DFT results

| Crystal | System | Functional | Remark | Anharmonicity-corrected wavenumber (Morse model) [cm^-1] |
|---|---|---|---|---|
| amorphous SiO2 with 4.1 OH per nm² | band of the O-H stretch of hydrogen-bonded OH bonded to Si (the highest in wavenumber of 3 such; one mode per cell) at the reacting site after the step O-H* + SiMe3(OMe) → O-SiMe2(OMe)* + CH4, 1.5 nm² cell | r2SCAN+rVV10 | such values missed their lab check in r2SCAN+rVV10; one small patch, and a learned potential made the glass; the product may have lower forms; rough for a hydrogen-bonded group | 3238 |